{"compound": "Al5Mn2", "space_group": "R-3m", "system": "substitutional chromium impurity at the manganese site (Cr_Mn), 1 in 8", "method": "mTASK", "electronic DOS in a window of about ±0.4 eV centered on the Fermi energy [states/eV per atom]": 0.425}
{"compound": "TlAg2AsS4", "space_group": "I222", "system": "(010) facet, 10.2 Å film", "method": "DFT (r2SCAN)", "mean distance to the closest neighbouring atom [Å]": 2.399, "film thickness (nucleus to nucleus) [Å]": 9.560, "separation of the closest pair of atoms [Å]": 2.157}
{"compound": "Sn2Mn3", "space_group": "R-3m", "method": "DFT (r2SCAN)", "remark": "not the ground state", "net spin moment [μ_B/atom]": 2.14}
{"compound": "Mg2NH", "space_group": "Fd-3m", "method": "SCAN+rVV10", "calculated band-gap energy [eV]": 1.01}
{"compound": "NiRhLaSi2", "space_group": "P4/nmm", "system": "(100) facet, 8.2 Å film", "method": "TASK", "E_vac − EF [eV]": 3.57}
{"compound": "Ni5Sc4Sr", "space_group": "P4/mmm", "system": "(110) facet, 9.0 Å film", "method": "HSE12", "calculated band-gap energy [eV]": 0.00}
{"compound": "Sn2InMg9", "space_group": "P4/mmm", "system": "neutral tin self-interstitial (Sn_i), 24-atom cell", "method": "optB86b-vdW", "remark": "doubtful", "electronic DOS in a window of about ±0.4 eV centered on the Fermi energy [states/eV per atom]": 0.374}
{"compound": "La4Y2C3Se3", "space_group": "C2/m", "method": "hybrid DFT (HSE06)", "remark": "doubtful: the cell and its end members may not have kept one structure", "ΔE_mix vs. R-3m Y2CSe and R-3m La2CSe [meV atom⁻¹]": 28.43}
{"compound": "HfMnSb2", "space_group": "P-3m1", "system": "(10-10) facet, 10.3 Å film", "method": "DFT (r2SCAN)", "E_vac − EF [eV]": 4.78}
{"compound": "Fe9Ge", "space_group": "C2/m", "method": "HSE12s", "electronic DOS in a window of about ±0.2 eV centered on the Fermi energy [states/eV per atom]": 0.370, "spin polarisation near the Fermi level [%]": -44.85, "highest spin moment of any atom [Bohr magnetons]": 3.195}
{"compound": "Ga6PdRu5", "space_group": "Immm", "system": "(001) facet, 12.7 Å film", "method": "hybrid DFT (HSE06)", "electronic DOS in a window of about ±0.2 eV centered on the Fermi energy [states/eV per atom]": 0.446}
{"compound": "Ti5VGa6", "space_group": "Immm", "system": "neutral Ga vacancy (next to 4 Ga, 6 Ti and 2 V), 36-atom cell", "method": "hybrid DFT (HSE06)", "electronic DOS in a window of about ±0.4 eV centered on the Fermi energy [states/eV per atom]": 0.473}